Crystal	Symmetry	Case	Functional	Remark	Result
Al4Ga2PAs5	P3m1, no. 156	neutral As vacancy (V_{As}) (site 2 of 5), 36-atom supercell	PBEsol	-	average outward breathing displacement of the defect's nearest neighbours -0.314 Å; maximum displacement of a host atom from its unrelaxed position 0.420 Å
CoNi6 intermetallic	C2/m, no. 12	-	vdW-DF	doubtful: it includes the strain energy of another functional's geometry	ΔE_f 0.06 eV/atom
ordered In0.5AlGa0.5O3	R3, no. 146	-	LDA	-	enthalpy of mixing ΔH_mix from the R3 end members InGa3O6 and InAl3O6 -1.811 meV per atom
sodium tantalum oxide (NaTaO3)	Cmcm, no. 63	(100) facet, d_slab = 14.4 Å	MS2	doubtful: it includes the strain energy of another functional's geometry	E_surf 0.33 J/m2